Calculated properties

crystal  system  method  remark  result
pristine bixbyite-type In2O3(111)  C atom (bonded to 2 H, N and C; C-N 1.48 Å, C-C 1.52 Å) of intact adsorbed Hf(NEtMe)4, adsorbate coverage of 0.56 per nm²  r2SCAN+rVV10  -  internuclear distance of the carbon-hydrogen bond 1.10 Å; vertical distance above the highest heavy atom of the adsorbate-free surface 1.7 Å
pristine (-111) facet of m-HfO2  surface Hf atom (bonded to 6 O, and to C of the adsorbate; 1.3 Å below the adsorbate-free surface's top heavy atom; one of 3 alike) beside intact adsorbed MgCp2, adsorbate coverage of 0.76 per nm²  r2SCAN+rVV10  partly dissociated, with a bond stretched by over 18%  shortest Hf–O bond length 2.07 Å; max. Hf-O bond distance 2.25 Å; surface–adsorbate Hf–C bond length 2.57 Å
Cl penetration into RhAl(110) (Al/Rh termination)  1.3 Cl/nm², surface → subsurface (2.15–4.3 Å), most stable sites  RPBE + harmonic transition-state theory on rescaled rev-vdW-DF2 geometries and vibrations  not checked against measurements; the saddle leads to a state with a displaced host atom  log₁₀[k(200 °C)/s⁻¹] -75.2; log₁₀[k(300 °C)/s⁻¹] -60.0; log₁₀[k(400 °C)/s⁻¹] -49.3
La2O3 in non-crystalline form  reaction La-O + HBr → La-Br + H-O of one molecule with one La-O bond, for one 2.41 Å La–O linkage taken as typical, its attacked La having 6 bonds to O and its outgoing O bridging 4 La at 95°, 98° and 110° to the linkage  r2SCAN+rVV10  this method missed its lab check on reaction energies; a learned potential made the glass; other bonds change too; the search is unsure in glasses with a metal; the molecule falls apart with no barrier; the attacked bond doesn't fully break  E(product) − E(empty glass) − E(free molecule) -1.20 eV
Be in place of Ga at the 180° domain wall on (21-30) in wurtzite GaN  an IDB* with a kink every 2½ cells, whose step moves those kinks, charge -1, one defect per 87 Å² of wall  r2SCAN+rVV10  -  smallest Be bond length, most stable domain-wall configuration 1.79 Å; Bader charge on Be at the lowest-energy domain-wall site 1.73 e; shortest bond length of Be in the energetically favoured domain 1.82 Å; q_Bader(Be) in the preferred domain 1.73 e
the reaction MoCp(CO)2(NO)* → Mo(CO)2(NO)* + (Cp)* on Mo(110) precovered with 4.6 NH per nm²  1.75 nm² cell  harmonic transition-state theory on r2SCAN+rVV10//rev-vdW-DF2  the same calculation in rev-vdW-DF2 missed its lab check on clean surfaces' barriers; the barrier may be far too high, as the path may not begin at the reactant's lowest pose; DFT didn't follow the whole path; may be too fast, as any rise to the separated fragments isn't counted  log10 of the reactive sticking probability at 300 °C, assuming no blocking by the layer 0.0
the reactant complex of the gas-phase abstraction Al(C2H5)3 + F → Al(C2H4)(C2H5)2 + HF  doublet  ωB97M-V//ωB97X-D3(BJ)  not checked against measurements  H − H(separated reactants) at 298 K -386.8 kJ mol⁻¹
gas-phase conversion of TaBr2Cl3 to TaBrCl4 via protonolysis by HCl with release of HBr  -  transition-state theory with Eckart tunneling on PBE0-D3(BJ)//ωB97X-D3(BJ)  the same calculation in ωB97M-V missed its lab check on rates  log₁₀[k∞(100 °C)/(cm³ molec⁻¹ s⁻¹)] -14.8; log₁₀[k∞(200 °C)/(cm³ molec⁻¹ s⁻¹)] -14.5; log₁₀[k∞(300 °C)/(cm³ molec⁻¹ s⁻¹)] -14.3; log₁₀[k∞(400 °C)/(cm³ molec⁻¹ s⁻¹)] -14.1
gaseous RhCp(NMe3)  name: (cyclopentadienyl)(trimethylamine)rhodium  binary-encounter-Bethe (BEB) theory on G0W0 levels//ωB97X-D3(BJ)  not checked against measurements  maximum total ionisation cross section by electron impact 34.2 Å²; electron impact energy at maximum σ_ion 70 eV
non-crystalline Ga-Zn oxide of metal composition Ga:Zn = 2:1  O atom (neighbours Ga at 1.84 Å (which has 4 O), Ga at 1.88 Å (3 O), Zn at 1.94 Å (4 O); 2.94 Å from the defect) at an O vacancy (charge 0; the missing O was bonded to 3 Ga; nearest metals Ga at 1.4 Å, Ga at 1.9 Å, Ga at 2.7 Å, Zn at 3.2 Å and Ga at 3.5 Å), broadened by 1 eV, energy scale aligned to the experimental peak of ZnO  r2SCAN with half a core hole  such values missed their lab check; a learned potential made the glass  leading-edge position of the O K-edge XAS at σ_abs = 0.25 Mb 532.45 eV; O K-edge XAS centroid (528–548 eV) 539.34 eV; O K-edge XANES peak energy (peak 1 of 3) 534.4 eV; O K-edge absorption peak energy (2nd of 3 peaks) 537.8 eV; position of the 3rd of 3 oxygen K-edge X-ray absorption peaks 539.4 eV
amorphous In-Ga oxide (In:Ga = 2:1)  O atom (bonded to 2 In and 2 Ga; to 3 In and 2 Ga without the defect; 3.50 Å from the defect) at an O vacancy holding one H (charge +1; as H on metal; the missing O was bonded to 2 In and 2 Ga; nearest metals Ga at 1.8 Å, Ga at 2.6 Å, In at 2.7 Å, Ga at 3.5 Å and Ga at 3.5 Å)  r2SCAN  such values missed their lab check; a learned potential made the glass; includes a lasting rearrangement of the glass  ¹⁷O QCC (C_Q) -3.78 MHz; electric field gradient asymmetry parameter 0.82
non-crystalline Ga-Zn oxide of metal composition Ga:Zn = 1:1  Ga atom (bonded to 4 O; 3.06 Å from the defect) at interstitial H (charge -1; as H on metal; nearest metals Zn at 1.7 Å, Zn at 1.8 Å, Ga at 3.0 Å, Ga at 3.1 Å and Ga at 3.1 Å)  r2SCAN  not checked against measurements; a learned potential made the glass; usually not the lowest form at this charge; without the cell's charged background, about 0.2 eV higher per unit of positive charge; with the core hole its sign may differ  Ga 1s BE shift (initial state only) vs. mean Ga BE of the defect-free film 0.14 eV; initial-state gallium 1s core-electron binding energy minus that of the same atom without the defect -0.08 eV